Simulation summary

Formula & Symmetry & Case & Theory & Remark & Result \\
\hline
MoN & Pnma & Y migration by the vacancy mechanism, on Mo's site, paired with a vacancy of Mo, axes b < c < a & RPBE on r2SCAN geometries & not checked against measurements; the perfect host can distort, which makes this less sure; a structure wasn't relaxed in its final electronic state; activation energies built on it missed their lab check & migration barrier Em (∥ [010]) 3.22 eV; in-plane (100) migration barrier, upper bound 3.34 eV; upper bound on the barrier to 3D long-range migration, Em 3.56 eV; highest saddle-point energy for solute jumps, relative to the most stable solute–vacancy pair 0.89 eV \\
tantalum nitride Ta4N3 & I4/mmm, tetragonal & Si_i migration, NaCl-derived structure with ordered structural vacancies & optB86b-vdW on r2SCAN geometries & not checked against measurements; a lower path may be missing & migration barrier within the (001) plane 4.47 eV; upper bound on the barrier to 3D long-range migration, Em 5.89 eV; highest saddle-point energy along the Si diffusion path relative to bulk Si 8.11 eV \\
hafnium carbide HfC & Fm-3m, cubic & vacancy-mediated Sc diffusion, substitutional on the Hf site, paired with V_Hf & PBEsol on r2SCAN geometries & not checked against measurements; a lower path may be missing; activation energies built on it missed their lab check & migration energy for three-dimensional diffusion 5.61 eV; highest saddle-point energy for solute jumps, relative to the most stable solute–vacancy pair 5.61 eV \\
diffusion of the interstitial Cl in bulk WC-type TaN & - & - & r2SCAN meta-GGA & not checked against measurements; the defect's lowest form includes an antisite, and might come apart; some host atoms leave their sites in the lowest form & activation energy for migration 4.17 eV \\
intermetallic OsAl & Pm-3m, cubic & vacancy-mediated Li diffusion, substitutional on the Al site, paired with V_Al & PBEsol on r2SCAN geometries & not checked against measurements; a lower, disordered structure isn't counted; a lower path may be missing; activation energies built on it missed their lab check & migration energy for three-dimensional diffusion 3.31 eV; highest saddle-point energy for solute jumps, relative to the most stable solute–vacancy pair 3.31 eV \\
Ta & P42/mnm, tetragonal & Li_i migration & PBEsol on r2SCAN geometries & not checked against measurements; activation energies built on it missed their lab check & migration barrier Em (∥ [001]) 0.76 eV; migration energy for three-dimensional diffusion 0.81 eV \\
titanium tantalum nitride TiTaN2 & I41/amd, tetragonal & Sb_i migration, alloy with an ordered atomic arrangement & optB86b-vdW on r2SCAN geometries & not checked against measurements & migration barrier Em (∥ [100]) 2.27 eV; migration energy for three-dimensional diffusion 2.28 eV; highest saddle-point energy along the Sb diffusion path relative to bulk Sb 14.78 eV; ΔE (true interstitial − most stable form, on a host atom's site) 1.59 eV; activation energy for migration as a true interstitial, with no stop on a host atom's site 1.55 eV \\
diffusion of the interstitial N along the coincidence interface of C54 TiSi2(001) with bcc Ta(110) & - & matched at 6:15 surface cells, rotated by 10.7°, Ta strained by 1.6% and 0.2%, with a the shortest axis and c the longest & DFT (PBEsol) & the same calculation in r2SCAN missed its lab check; an idealized interface; the defect probably lies lower away from the interface & ΔEm ([110]) 1.88 eV; migration barrier in the plane, perpendicular to [110] 1.88 eV; minimum migration barrier over directions, relative to the bulk value 1.07 eV; migration barrier in the easiest direction minus the bulk's, plus the segregation energy -2.22 eV \\
hafnium boride HfB2 & P6/mmm, hexagonal & vacancy-mediated Al diffusion, substitutional on the Hf site, paired with V_Hf & HSE06 on r2SCAN geometries & not checked against measurements; an upper bound; a lower path may be missing; a hybrid on so coarse a k-mesh is unreliable in a metal; activation energies built on it missed their lab check & migration barrier within the (001) plane 5.58 eV \\
Pd2Si & P-62m & Ru migration by the vacancy mechanism, on Pd's site, paired with a vacancy of Pd & PBEsol on r2SCAN geometries & not checked against measurements; activation energies built on it missed their lab check & migration barrier Em (∥ [001]) 1.53 eV; upper bound on the barrier to 3D long-range migration, Em 1.93 eV; highest saddle-point energy for solute jumps, relative to the most stable solute–vacancy pair 1.53 eV \\
intermetallic RuTi & Pm-3m, cubic & vacancy-mediated La diffusion, initial configuration La on Ru site plus V(Ru), ground-state pair has La shifted to the Ti site & optB86b-vdW on r2SCAN geometries & not checked against measurements; a structure wasn't relaxed in its final electronic state; an upper bound; activation energies built on it missed their lab check & migration energy for three-dimensional diffusion 4.42 eV; highest saddle-point energy for solute jumps, relative to the most stable solute–vacancy pair 2.54 eV \\
boundary diffusion of interstitial F along the [1-10]-axis Σ3 (111) symmetric tilt grain boundary in CsCl-type IrAl & - & - & r2SCAN meta-GGA & not checked against measurements; some host atoms leave their sites in the lowest form & ΔEm ([1-10]) 1.08 eV; ΔEm ([11-2]) 1.08 eV; minimum migration barrier over directions, relative to the bulk value 0.58 eV; migration barrier in the easiest direction minus the bulk's, plus the segregation energy -3.21 eV \\
nickel silicide Ni2Si & Pnma, orthorhombic & Pd_i migration, lattice parameters b < a < c & PBEsol on r2SCAN geometries & not checked against measurements; the whole cell distorts, so it may depend on the cell's size & migration barrier Em (∥ [010]) 1.39 eV; migration energy for three-dimensional diffusion 1.46 eV; highest saddle-point energy along the Pd diffusion path relative to bulk Pd 4.57 eV \\
F interstitial diffusion within the plane of the Σ5 (310)[001] symmetric tilt GB in CsCl-type NiAl & - & - & DFT (PBEsol) & not checked against measurements & ΔEm ([001]) 0.69 eV \\
diffusion of the pair of substitutional Ag and a vacancy on Al sites along the coincidence interface of Al3Sc(111) with O-terminated α-quartz SiO2(0001) & - & periodic interface cell with 3:4 surface cells, 30° between the lattices, SiO2 strain 1.7% × 1.7% & RPBE & the same calculation in r2SCAN missed its lab check; an idealized interface; a lower structure may exist & ΔEm ([10-1]) 1.96 eV; ΔEm ([-12-1]) 1.96 eV; minimum migration barrier over directions, relative to the bulk value 1.00 eV; migration barrier in the easiest direction minus the bulk's, plus the segregation energy -0.81 eV \\
tantalum aluminum carbide Ta2AlC & P63/mmc, hexagonal & Ge_i migration & RPBE on r2SCAN geometries & not checked against measurements & migration barrier within the (001) plane 0.17 eV; upper bound on the barrier to 3D long-range migration, Em 6.98 eV; highest saddle-point energy along the Ge diffusion path relative to bulk Ge 2.65 eV \\